Computed values

DD-r²SCAN run on β-gallium sesquioxide, carbon–hydrogen complex (C_O–H_i), on the O site with 3 Ga neighbours at a mean 1.91 Å, net spin 1 μB at charge +2 and 0 μB at charge +1, in a metastable form at charge +1 (remark: it has rearranged away from the named sites; one charge is never the lowest (negative U); such values missed their lab check) finished: Franck–Condon energy E_FC in final charge state +2, from the ground-state geometry of initial charge state +1 = 1.64 eV, Huang–Rhys factor in charge state +2, starting from the geometry of charge state +1 = 38, effective phonon frequency ħΩ for charge state +2 in the +2/+1 configuration coordinate diagram = 39 meV, Franck–Condon energy E_FC in final charge state +1, from the ground-state geometry of initial charge state +2 = 2.12 eV, Huang–Rhys factor in charge state +1, starting from the geometry of charge state +2 = 42, effective phonon frequency ħΩ for charge state +1 in the +2/+1 configuration coordinate diagram = 47 meV
DD-r²SCAN run on bixbyite In2O3 (Ia-3), Pd on In's site, on the In site with 6 O neighbours at a mean 2.18 Å, net spin 0 μB at charge +1 and 1 μB at charge 0 (remark: such values missed their lab check) finished: Franck–Condon energy E_FC in final charge state +1, from the ground-state geometry of initial charge state 0 = 1.26 eV, Huang–Rhys factor in charge state +1, starting from the geometry of charge state 0 = 25, effective phonon frequency ħΩ for charge state +1 in the +1/0 configuration coordinate diagram = 48 meV, Franck–Condon energy E_FC in final charge state 0, from the ground-state geometry of initial charge state +1 = 1.27 eV, Huang–Rhys factor in charge state 0, starting from the geometry of charge state +1 = 30, effective phonon frequency ħΩ for charge state 0 in the +1/0 configuration coordinate diagram = 39 meV
DD-r²SCAN run on Si2N2O (Cmc21), Sb on Si's site, net spin 1 μB at charge -2 and 0 μB at charge -3, in a metastable form at charge -3 (remark: one charge is never the lowest (negative U); the same atoms are lower as another defect; such values missed their lab check) finished: Franck–Condon energy E_FC in final charge state -2, from the ground-state geometry of initial charge state -3 = 1.36 eV, Huang–Rhys factor in charge state -2, starting from the geometry of charge state -3 = 34, effective phonon frequency ħΩ for charge state -2 in the -2/-3 configuration coordinate diagram = 35 meV, Franck–Condon energy E_FC in final charge state -3, from the ground-state geometry of initial charge state -2 = 1.44 eV, Huang–Rhys factor in charge state -3, starting from the geometry of charge state -2 = 38, effective phonon frequency ħΩ for charge state -3 in the -2/-3 configuration coordinate diagram = 33 meV
r²SCAN with HSE06 band edges run on Ge (germanium), gold on a lattice site (Au_Ge) (remark: an unsure finite-size correction; unreliable, as a larger cell changes the relaxation energy greatly; this method missed its lab check on levels) finished: structural relaxation energy after a defect of charge 0 captures an electron = 0.17 eV